{"formula": "O vacancy with 2 added H near the a-SiO2/a-InGaZnO4 interface (model 2)", "case": "depth in a-SiO2 = 0.4 Å, relative to interface 1", "xc": "DFT-r2SCAN", "remark": "one site in one model; includes a wider rearrangement of the stack; not checked against measurements", "BE (positive if bound) vs. 2 separate interstitial H 5.0 Å into a-SiO2, EF set at the a-InGaZnO4 CBM [eV]": 1.40}